Simulation summary

A defect pair of a C substitutional on O and a Nb substitutional on Zr (C_{O}–Nb_{Zr}) in monoclinic zirconium dioxide [P21/c] (charge -2, spin 1/2, on the O site with 4 Zr at a mean 2.21 Å, about C1 symmetry, nucleus: Nb with 1 C at 2.02 Å and 6 O at 2.10 to 2.33 Å, part of the defect and with the most spin) was studied in DD-PBE0 on HSE06 geometries (remark: transition-metal guests' couplings missed their lab check; much of the isotropic part may be the PAW potential's error; the PAW potential put a test molecule's isotropic part far off; the orbital term is left out, and may be large), where its ⁹³Nb isotropic hyperfine coupling constant equals -263 MHz.